Task: estimate the DFT-r2SCAN result for gold gallium germanide (Au₈GaGe₂) in P2/m.
Answer: CIELAB lightness L* 88, CIE a* 0.00, CIELAB b* 6 and C* value in CIELAB color space 6

Task: estimate the DFT-r2SCAN result for lanthanum silver silicide (La₃Ag₇Si₄) in C2/m.
Answer: CIELAB lightness L* 77, CIE a* 0.00, CIELAB b* 2 and C* value in CIELAB color space 2

Q: What does DFT-r2SCAN give for the V-Cr-Mn compound VCr₂Mn in F4̄3m?
A: The CIELAB lightness L* is 80, the CIE a* is -2, the CIELAB b* is 2 and the C* value in CIELAB color space is 3.

Q: What does DFT-r2SCAN give for LaNi3ZnAl in P2/m?
A: The CIELAB lightness L* is 81, the CIE a* is -1, the CIELAB b* is 6 and the C* value in CIELAB color space is 6.

Q: What does DFT-r2SCAN give for the Sm-Co-Ga compound Sm₂CoGa₈ in P4/mmm?
A: The CIELAB lightness L* is 83, the CIE a* is 2, the CIELAB b* is 2 and the C* value in CIELAB color space is 3.

Q: What does DFT-r2SCAN give for NiPdZn6 in P4/mmm?
A: The CIELAB lightness L* is 78, the CIE a* is -1, the CIELAB b* is -5 and the C* value in CIELAB color space is 5.

Q: What does DFT-r2SCAN give for hafnium palladium germanide (HfPd₅Ge) in P4/mmm?
A: The CIELAB lightness L* is 82, the CIE a* is -2, the CIELAB b* is 0.00 and the C* value in CIELAB color space is 2.

Q: What does DFT-r2SCAN give for Ni3Au2In2 in R-3m?
A: The CIELAB lightness L* is 74, the CIE a* is 10, the CIELAB b* is -2 and the C* value in CIELAB color space is 10.

Q: What does DFT-r2SCAN give for Ca2Pt3Au4 in Fmmm?
A: The CIELAB lightness L* is 81, the CIE a* is 0.00, the CIELAB b* is 2 and the C* value in CIELAB color space is 2.

Task: estimate the DFT-r2SCAN result for the Sr-Ga-Al compound Sr₄GaAl₃ in Pmm2.
Answer: CIELAB lightness L* 73, CIE a* 0.00, CIELAB b* 2 and C* value in CIELAB color space 2

Task: estimate the DFT-r2SCAN result for HfCu4Zn4 in I4/mmm.
Answer: CIELAB lightness L* 83, CIE a* 0.00, CIELAB b* 3 and C* value in CIELAB color space 3

Q: What does DFT-r2SCAN give for Hf8AgZn3 in P4/mmm?
A: The CIELAB lightness L* is 77, the CIE a* is 1, the CIELAB b* is -3 and the C* value in CIELAB color space is 3.